DFT results

HSE06@PBE gives orthorhombic Al2As3Ga3P2 (100) in Imm2 (thickness t = 4.0 Å) a theoretical band gap of 2.57 eV. HSE06@PBE predicts that CsGaS2-mC16 (001) (thickness t = 8.3 Å) has a theoretical band gap of 3.76 eV.